{"compound": "wurtzite GaN", "system": "F-O pair (Fᵢ–O_N), charge +1, spin 1/2, about C1 symmetry, nucleus: N with 4 Ga at 1.93 to 1.96 Å, 2.77 Å from the atom with the most spin", "method": "r2SCAN on HSE06 geometries", "remark": "this charge is never the stable one", "e²Qq/h (¹⁴N) [MHz]": 0.21, "net spin within the atom's Voronoi cell [electrons]": 0.079}
{"compound": "beta-N₄Si₃", "system": "O interstitial, charge +1, spin 1/2, about C1 symmetry, nucleus: N with 1 O at 1.30 Å and 2 Si at 1.80 Å, with the most spin", "method": "r2SCAN on HSE06 geometries", "e²Qq/h (¹⁴N) [MHz]": 4.63, "net spin within the atom's Voronoi cell [electrons]": 0.539}
{"compound": "N₂OSi₂", "space_group": "Cmc2₁", "system": "vacancy-vacancy pair (Vac_O–Vac_O), charge +1, spin 1/2, about Cs symmetry, nucleus: N with 3 Si at 1.69 to 1.75 Å, 1.69 Å from the atom with the most spin, mean of 2 alike", "method": "r2SCAN on HSE06 geometries", "remark": "this charge is never the stable one", "e²Qq/h (¹⁴N) [MHz]": -1.81, "net spin within the atom's Voronoi cell [electrons]": 0.055}